Simulation summary

Crystal, System, Theory, Remark, Segregation energy from a substitutional site in bulk NiSi (negative if bound) [eV]
Ti-for-Si substitution at the (110) twin interface in MnP-type NiSi, "substituting on the most compressed Si site, one solute atom per 0.68 nm²", r²SCAN, not checked against measurements, -0.95